1. surface decomposition of SiH<sub>3</sub>* to SiH<sub>2</sub>* + H* on the Si termination of NiSi<sub>2</sub>(111): harmonic transition-state theory on rev-vdW-DF2 (remark: this method missed its lab check on barriers) log10 of the rate constant of the forward reaction in s⁻¹ at 200 °C 4.7, log10 of the rate constant of the forward reaction in s⁻¹ at 300 °C 6.0, log10 of the rate constant of the forward reaction in s⁻¹ at 400 °C 6.9, log10 of the reverse reaction rate per site in s⁻¹ at unit coverages and 300 °C 7.1
2. Ru (P6<sub>3</sub>/mmc), Ag on Ru's site at the top of the slip by 1/3[-12-10] on (10-10): PBEsol on r²SCAN geometries (remark: not checked against measurements; the reference site may not be converged) segregation energy at the site closest to the fault plane (negative = bound) -0.563 eV